Calculated properties

Q: What does PBE give for MgNiN (P42/mmc)?
A: The D_calc is 4.39 g/cm3, the cohesive energy of the solid is 4.16 eV/atom and the N(E_F) is 0.65 per eV per atom.

Q: What does r2SCAN+rVV10 give for Cs2LuAuBr6 (Fm-3m)?
A: The formation energy is -1.65 eV/atom.